| formula | symmetry | functional | remark | formation energy referenced to the Fm-3m phases of LiF and CsF [meV per atom] |
|---|---|---|---|---|
| cubic ordered Cs0.25Li0.75F | Pm-3m | optB88-vdW | doubtful: the cell and its end members may not have kept one structure | 631.6 |